{"formula": "clean GaN(10-10) surface", "case": "C atom (in C8H13Pt; bonded to 3 H and Pt; one of 2 alike) of reacted Pt(MeCp)Me3 (split into C8H13Pt (on Ga and N) and CH3 (on Ga)), surface coverage 1.01 nm⁻²", "xc": "PBEsol ΔSCF on r2SCAN+rVV10 geometries", "remark": "not checked against measurements; other products may be lower", "core-level C 1s binding-energy shift (relative to C bonded to 3 H and Pt in gaseous Pt(MeCp)Me3) [eV]": -0.42}
{"formula": "cluster of 6 tungsten atoms on the otherwise adsorbate-free (110) face of rutile TiO2", "case": "not reacted with the substrate", "xc": "r2SCAN+rVV10", "remark": "this method missed its lab check; depends on the slab's thickness; the flat form isn't level", "energy of the heaped or upright form relative to the flat-lying form [eV]": -2.29}
{"formula": "gaseous ZrCl4(thf)", "case": "name: tetrachloro(tetrahydrofuran)zirconium", "xc": "G0W0@ωB97X-D3(BJ)//ωB97X-D3(BJ)", "remark": "not checked against measurements", "vertical ionization energy from occupied level 7 (counted from the HOMO, degenerate levels as one) [eV]": 12.4, "vertical ionization energy from occupied level 8 (counted from the HOMO, degenerate levels as one) [eV]": 12.9, "vertical ionization energy from occupied level 9 (counted from the HOMO, degenerate levels as one) [eV]": 13.1, "vertical ionization energy from occupied level 10 (counted from the HOMO, degenerate levels as one) [eV]": 13.2, "vertical ionization energy from occupied level 11 (counted from the HOMO, degenerate levels as one) [eV]": 13.4, "vertical ionization energy from occupied level 12 (counted from the HOMO, degenerate levels as one) [eV]": 13.8}
{"formula": "gas-phase dissociative ionization e⁻ + Ni(OH)(hfac) → Ni(OH)⁺ + hfac + 2 e⁻", "case": "hfac: hexafluoroacetylacetonato", "xc": "PBE0-D3(BJ)//ωB97X-D3(BJ)", "remark": "not checked against measurements", "thermodynamic energy threshold E_thr at 0 K [eV]": 12.71}